Computed values

* Si vacancy near the SiO2 interface with fully relaxed (001)-oriented Si0.75Ge0.25, 1.2 Å into the Si0.75Ge0.25 from interface 1, at a site bonded to 1 Ge + 1 O + 2 Si: HISS (remark: one site in one model; includes a wider rearrangement of the stack; the carrier is trapped on other atoms nearby; its rebonding leaves an atom further out short of a bond; the same calculation in HSE06 missed its lab check) thermodynamic charge transition level ε(+1/0) referenced to the Si0.75Ge0.25 valence band maximum 0.23 eV